Computed values

Calculations on amorphous Al66Si34 oxide with r2SCAN+rVV10 (remark: a learned potential made the glass) yield a mass per unit volume of 2.89 g/cm³. With a learned potential, we obtain for a-Si0.48Mg0.39Ta0.13O1.675 a mass per unit volume of 3.393 g/cm³, a number density of 74.528 atoms/nm³ and a mean cation co-ordination number of 4.498. Calculations on a-Si0.8La0.2O1.9 with a learned potential yield a mass per unit volume of 3.035 g/cm³, a number density of 65.717 atoms/nm³ and a mean cation co-ordination number of 4.521. Calculations on a-ZrAlSiHfOxNy (Zr:Al:Si:Hf = 52:24:19:5, O:N = 64:36) with r2SCAN+rVV10 (remark: a learned potential made the glass) yield a mass per unit volume of 4.90 g/cm³.